DFT results

formula  symmetry  case  theory  remark  result
H_i in a-In-Ga-Sn-O (In:Ga:Sn = 1:1:1)  -  hydroxyl on Sn and In (O–metal distances 2.11 and 2.21 Å in that order), charge +1, closest O to H outside the hydroxyl at 1.9 Å  r²SCAN  a learned potential made the glass; this method's wavenumbers just missed their lab check  harmonic O-H stretching frequency 3438 cm⁻¹; O–H bond length 0.981 Å; Bader net charge on hydrogen 0.62 e
NbN  P-6m2  Mn(Nb)  PBEsol on r2SCAN geometries  not checked against measurements  defect formation energy of dissolved Mn, chemical potentials fixed by bulk Mn and bulk Nb 2.42 eV
Cl diffusion along the Σ19 (331)[1-10] symmetric tilt grain boundary in fcc Cu  -  -  GGA-PBEsol  the same calculation in r2SCAN missed its lab check  energy penalty for substitutional occupancy by Cl relative to its most stable state there 0.00 eV; substitutional chlorine–copper vacancy pair energy relative to the most stable chlorine state there 0.29 eV; ΔE of the Cl interstitial or interstitialcy vs. the most stable Cl configuration there 0.69 eV
the reaction CH2NH2* → CHNH2* + H* on Al/Ru-terminated RuAl(110)  -  -  rev-vdW-DF2  this method missed its lab check  forward activation barrier from the adsorbed reactant 0.30 eV
sapphire (Al2O3)  -  N(O)-Si(Al) pair, charge +1, spin 1/2, about C1 symmetry, nucleus: Si with 5 O at 1.77 to 1.91 Å and 1 N at 1.80 Å, part of the defect, 1.8 Å from the atom with the most spin  r2SCAN on HSE06 geometries  -  site spin magnetisation (Voronoi-cell integration) -0.005 electrons
Zn diffusion along the coincidence interface of Cu(001) with TiN(001)  -  13:9 heterointerface supercell, azimuthal angle 33.7°, misfit strain of 1.5% and 1.5% accommodated in TiN  GGA-PBEsol  the same calculation in r2SCAN missed its lab check; an idealized interface  [110] diffusion activation energy, migration plus any defect formation 1.00 eV; [-110] diffusion activation energy, migration plus any defect formation 1.00 eV; activation energy difference relative to bulk diffusion, along the easiest direction -1.01 eV; segregation-corrected activation energy difference, Q_gb + E_seg − Q_bulk (easiest direction) -1.14 eV
pair of Al2Te3 monolayers isostructural with α-In2Se3 and stacked as AbBcA (lower, fourfold side down) and BaCcB (upper, fourfold side up)  -  registry given bottom first, anions in caps  optB86b-vdW  not checked against measurements; sensitive to the choice of valence shells  vertical separation between the closest atomic planes of neighboring layers 3.374 Å
diamond cubic Si  Fd-3m  Sn on Si's site next to interstitial Cr, charge +1, spin 5/2, about C2v symmetry, nucleus: Si with 3 Si at 2.32 to 2.39 Å, 1 Cr at 2.51 Å and 1 Sn at 2.61 Å, 2.51 Å from the atom with the most spin, mean of 2 alike  r2SCAN on HSE06 geometries  the isotropic part lacks core polarization  isotropic ²⁹Si hyperfine parameter A_iso 5.77 MHz; silicon-29 dipolar hyperfine coupling constant (A∥ − A_iso)/2 1.03 MHz
Ni2Si  Pnma  vacancy-mediated Rh diffusion, Ni-substitutional, in a pair with V_Ni, axes chosen so that c > a > b  optB86b-vdW on r2SCAN geometries  not checked against measurements  solute–vacancy binding energy (positive = attractive) 0.06 eV
pristine Pt(111)  -  ordered monolayer of the sulfonic acid C12H26O3S (R-SO3H → RSO3* + ½ H2, R = dodecyl), 5 molecules/nm², 1 per cell  r2SCAN+rVV10 on rev-vdW-DF2 geometries  this kind of calculation missed its lab check; such changes were mostly too negative; includes a rearrangement of the surface  coating-induced work function change -2.42 eV
a free-standing (100) film of 6 cation layers cut from polar orthorhombic (Pca21) ZrO2  -  polar axis c, 1×2 cell, bare, doped with 1 Zn for Zr and 1 O vacancy per 51 Å² cell, dopants in the middle layers  r2SCAN+rVV10  not checked against measurements; the doped film is only metastable  average bond-vector distortion on doping, cation layer 1 from the surface, two-face average 0.16 Å; average bond-vector distortion on doping, cation layer 2 from the surface, two-face average 0.21 Å; average bond-vector distortion on doping, cation layer 3 from the surface, two-face average 0.23 Å
fluorinated anatase TiO2(101), with 10.3 F per nm²  -  reaction Ti(HCOO)2* + 2 F* → Ti vacancy + TiF2(HCOO)2(g) at a top Ti atom (originally bonded to 4 O and 2 F), 1.16 nm² cell  ωB97M-V//r2SCAN+rVV10  not checked against measurements  E_des of the etch product 3.52 eV
hexagonal La2O3  -  Al(La)-N(O) pair, charge +4, at a 4-fold site of O, C1 symmetry, local vibrational mode: the 4th highest of 6  r²SCAN  -  fractional contribution of the defect's aluminum atom to the kinetic energy of the mode 0.41; mode kinetic energy fraction on O at 1.77 Å from the defect Al atom (higher value of 2 such neighbors) 0.25; KE(O)/KE(mode) for O at 1.77 Å from defect Al (lower ratio of 2 such atoms) 0.22; squared amplitude of the normalised mass-weighted eigenvector on one O atom at a distance of 1.75 Å from the defect Al 0.07; angle between the c axis and the displacement of the defect Al atom 29 °
non-crystalline In–Ga–Zn oxide with [In]:[Ga]:[Zn] = 3:2:1  -  Ga atom (with a share of the trapped electrons; neighbours O at 1.85, 1.88 and 1.98 Å; nearest metal In at 2.88 Å; 1.82 Å from the defect) at an O vacancy (charge 0; the missing O was bonded to 1 In and 2 Ga; nearest metals In at 1.7 Å, Ga at 1.8 Å, Ga at 2.6 Å, Ga at 3.1 Å and In at 3.8 Å)  HSE06 on r2SCAN geometries  such values missed their lab check; a learned potential made the glass  ⁷¹Ga C_Q 24.7 MHz; electric-field-gradient (EFG) asymmetry η 0.78
AbC AbC-stacked parallel bilayer of CaCl2 with the CdI2 layer structure  -  registry given bottom first, anions in caps  optB86b-vdW  not checked against measurements  E_VBM − E_vac (top side) -8.147 eV; CBM energy referenced to the top-surface vacuum level -2.662 eV
transition state of the gas-phase protolysis Rh(CH2CHCHCH2)Cp + CH3SH → Rh(CH2CHCHCH2)(CH3S) + CpH  -  via the spin-singlet route  ωB97X-D3(BJ)  -  r_H–C (forming bond) 1.33 Å; Mayer bond order of the forming H-C bond 0.49
Zn diffusion along the Σ13 (31-40)[0001] symmetric tilt grain boundary in hcp Ru  -  -  RPBE  the same calculation in r2SCAN missed its lab check  E_m(Zn_Ru–V_Ru) along [0001] 1.69 eV; E_m(Zn_Ru–V_Ru) along [5-720] 1.62 eV; Zn interstitial(cy) migration barrier along [0001] 1.13 eV; Zn interstitial(cy) migration barrier along [5-720] 1.79 eV
AbC BcA parallel bilayer, CdI2-type ZnBr2 on PtSe2  -  stacking written from the bottom layer up, anion sites capitalized, lattice mismatch fully accommodated by strain  optB86b-vdW  not checked against measurements  E_VBM − E_vac (top side) -5.682 eV; CBM energy referenced to the top-surface vacuum level -4.325 eV
wurtzite AlN  P63mc  Y(Al)-H(i) pair, charge +1, Cs symmetry, local vibrational mode: the 2nd highest of 4, a bend or wag of H across its bond to N  PBEsol at r2SCAN's lattice  -  wave number within the harmonic approximation 983 cm⁻¹
Ge dangling bond, two Ge and one Si backbonds, near the SiO2/Si0.25Ge0.75(001) interface with relaxed Si0.25Ge0.75  -  0.5 Å into the Si0.25Ge0.75 from interface 2, total charge 0, reaction: Ge-H + HF → Ge-F + H2  r2SCAN+rVV10  one path at one site in one model; the products have a lower arrangement; not checked against measurements  final-state energy relative to the isolated neutral passivated site and gas-phase HF 0.21 eV
beta-Ga2O3  -  Ba(Ga), tetrahedral Ga site, q = -1, free-carrier scattering neglected, defect concentration 1 × 10²⁰ cm⁻³, lattice parameters b < c < a  PBEsol (partly with r2SCAN force constants) + T-matrix and Boltzmann transport  the same calculation in r2SCAN missed its lab check on dopants that give free carriers; the defect's scattering is probably a little low  a-axis phonon thermal conductivity at 300 K 7.65 W/(m·K); b-axis lattice thermal conductivity κ_lat at 300 K 12.7 W/(m·K); lattice thermal conductivity perpendicular to the ab plane at 300 K 9.91 W/(m·K)
bulk InF3 crystal  R-3c  etch reaction InF3(s) + PEt3(g) → InF3(PEt3)(g)  r2SCAN+rVV10  -  overall reaction energy per removed atom 1.72 eV
CH3F adsorbed on η2-CuAl(001) terminated by Al and Cu (axes b < c < a)  -  -  rev-vdW-DF2  this method missed its lab check  surface binding energy of the adsorbate, E_b (negative if bound) -0.38 eV; ΔE_form with CH4, HF and H2 gases as the energy reference 0.74 eV
Si–N bond cleavage by aqueous H2F3⁻ in the silicon nitride cluster model Si(NHSiH3)F2-NHSiH3  -  associative pathway, 3 additional explicit waters, etchant concentration 1 mol/L  LC-ωPBE-D3(BJ)/SMD//B3LYP-D4  this method missed its lab check  Gibbs energy of the third reaction intermediate (adduct) minus the summed Gibbs energies of the individual reactants at 25 °C -22.4 kJ mol⁻¹; Gibbs free energy of the fourth intermediate (adduct) relative to the separated reactants at 25 °C -80.0 kJ mol⁻¹; ΔG(separated reactants → product complex) at 25 °C -97.1 kJ mol⁻¹
SiH2Cl2(ads) → SiH2Cl(ads) + Cl(ads) on Si-terminated IrSi(011), axes b < a < c, at an Si precoverage of 7.6 nm⁻²  -  periodic surface cell of 1.57 square nanometres  RPBE//rev-vdW-DF2  the reactant is unbound in this method, so this means little  forward activation barrier from the adsorbed reactant 0.61 eV
(101) surface of α-cristobalite SiO2 with 4.9 Q³ silanols/nm²  -  band of the torsion of OH bonded to Si (mixed with the bend of OH bonded to Hf; one mode per cell) at the reacting site after the step O-Hf(C5H5)2Cl* + H2O → O-Hf(C5H5)2(OH)* + HCl (earlier: HfCp2Cl2 binds at O-H and loses Cl as HCl), slab model with a cell area of 1.6 nm²  rev-vdW-DF2  such values missed their lab check in r2SCAN+rVV10; the product may have lower forms  wave number (harmonic) 730 cm⁻¹
non-crystalline In–Ga–Zn oxide with [In]:[Ga]:[Zn] = 4:1:1  -  In atom (bonded to 4 O; to 6 O without the defect; 2.62 Å from the defect) at an O vacancy holding one H (charge +1; as H on metal; the missing O was bonded to 4 In; nearest metals In at 2.1 Å, In at 2.3 Å, In at 2.5 Å, In at 2.6 Å and Ga at 3.3 Å)  HSE06 on r2SCAN geometries  such values missed their lab check, which had only other elements; a learned potential made the glass  ¹¹⁵In quadrupole coupling C_Q (eQV_zz/h) -264 MHz
homogeneous gas reaction RuOF4 + NH3 → Ru(NH2)(OH)F4 (addition route)  -  -  PW6B95-D3(BJ)//ωB97X-D3(BJ)  not checked against measurements; spin-contaminated  enthalpy change of the reaction at 298 K -24.9 kJ mol⁻¹
Mn_Co substitution at the CSL Σ5 (310)[001] symmetric tilt boundary in CaF2-structured CoSi2  -  solute on the Co site 0.2 Å away from the interface plane, boundary area of 0.89 nm² per solute atom  r²SCAN  not checked against measurements  solute segregation energy, referenced to a substitutional site in bulk CoSi2 (negative values favour segregation) -1.51 eV
reaction Rh(EtCp)(CO)2* → Rh(CO)2* + (EtCp)* on Rh(111) precovered with 10.2 H per nm²  -  periodic surface cell of 1.57 square nanometres  harmonic transition-state theory on optB88-vdW//rev-vdW-DF2  the same calculation in rev-vdW-DF2 missed its lab check on clean surfaces' barriers; DFT didn't follow the whole path; may be too fast, as any rise to the separated fragments isn't counted  base-10 logarithm of the forward reaction rate constant in s⁻¹ at 200 °C 6.0; base-10 logarithm of the forward reaction rate constant in s⁻¹ at 300 °C 7.3; base-10 logarithm of the forward reaction rate constant in s⁻¹ at 400 °C 8.2; log10 of the reactive sticking coefficient at 300 °C, neglecting site blocking by the layer 0.0
a free-standing (011) film of 8 cation layers cut from monoclinic (P21/c) Hf0.5Zr0.5O2  -  Hf and Zr in alternate planes, with 1 × (O added as a peroxide) on each face per 38 Å² cell  r2SCAN+rVV10  not checked against measurements  mean bond length in cation plane 7 from the higher-E_vac surface 2.129 Å; mean bond length in cation plane 8 from the higher-E_vac surface 2.083 Å
Li-Si co-doped h-BN-like AlN (12.5% Li, 25% Si of cation sites), constrained to be planar  -  cell and ions relaxed to zero stress, single Al30Si12Li6N48 SQS cell  GGA-PBEsol  not checked against measurements  a-axis length 3.298 Å; cell length c 4.058 Å